We ran LAK with a full core hole on r2SCAN geometries on an O atom (of a hydroxyl; neighbours Ga at 1.95 Å (which has 5 O), Zn at 2.10 Å (4 O), Zn at 2.10 Å (5 O); H at 1.000 Å; 1.0 Å from the defect) at interstitial H (charge +1; as a hydroxyl; nearest metals Ga at 2.4 Å, Zn at 2.5 Å, Zn at 2.5 Å, Ga at 2.7 Å and Ga at 2.8 Å) in amorphous GaZnO_x (Ga/Zn = 2/1) (broadening width 1 eV, energies corrected to reproduce the experimental peak in ZnO) (remark: such values missed their lab check; a learned potential made the glass) and found that its O K-edge absorption threshold (taken at a cross-section of 0.25 Mb) is 534.27 eV, its normalized first moment of the O K-edge XAS spectrum over 528–548 eV is 539.41 eV and its O K-edge XAS peak position (only peak) is 538.6 eV.
We ran transition-state theory on r2SCAN+rVV10 on the reaction Si-C + HBr → Si-Br + H-C of one molecule with one Si-C bond in hydrogenated amorphous silicon carbide (SiC:H) with 42% H (modelled as Si40C44H60) (at one 1.9 Å bond picked for a low transition state, with the attacked Si bonded to 4 C, and the leaving C to 4 Si at angles of 84°, 104° and 136° to the bond) (remark: not checked against measurements; the glass is a bond-switching model; may be several orders of magnitude too high; the highest of 2 saddles; rough, as the saddle's unstable mode wasn't resolved; no tunnelling or back reaction) and found that its lg r at 25 °C (reaction frequency r per bond in s⁻¹, gas uptake equilibrated at 1 bar) is -5.3.